rev-vdW-DF2 gives CO$_2$ (P4$_2$/mnm, No. 136) (under 8 GPa pressure) a median of the optical transition energies of 9.122 eV.
MACE-MPA-0 (machine-learned potential) gives Pd$_5$NiGe$_4$ (Pm, No. 6) ([100] axis strained uniaxially by +1.5%) a ΔE vs. the undeformed cell of 0.312 meV per atom and a uniaxial stress (tension positive) of 0.447 GPa.